{"compound": "clean Si(001)-(2×1) under −3.0% biaxial strain", "system": "reaction SiH4(g) → SiH3* + H* (dissociative adsorption) at the two atoms of one dimer (bare Si and bare Si), surface supercell of 2.22 nm²", "method": "r2SCAN+rVV10", "d(Si–Si) at the TS (bond formed) [Å]": 2.75, "d(H–Si) at the TS (bond formed) [Å]": 1.59, "TS bond length of the Si–H bond that is cleaved [Å]": 1.75, "lower bound on the imaginary frequency of the transition state [1/cm]": 184}
{"compound": "hydrogen-passivated (2×1) reconstruction of the silicon (001) surface, outside the reaction site", "system": "reaction Si2H6(g) → SiH3* + SiH3* (dissociative adsorption; SiH3 goes to the Si atom and SiH3 to the Ge atom) at the two atoms of one dimer (bare Si and bare Ge), surface supercell of 2.36 nm²", "method": "r2SCAN+rVV10", "d(Si–Si) at the TS (bond formed) [Å]": 3.29, "d(Si–Ge) at the TS (bond formed) [Å]": 2.73, "TS bond length of the Si–Si bond that is cleaved [Å]": 2.53, "lower bound on the imaginary frequency of the transition state [1/cm]": 109}